Computed values

When a neutral Te monovacancy (site 1 of 6) in Hg<sub>7</sub>SeTe<sub>6</sub> in No. 8 (42 atoms per supercell) is calculated with r2SCAN+D4, the calculated gap between the highest occupied and lowest unoccupied levels is 0.000 eV.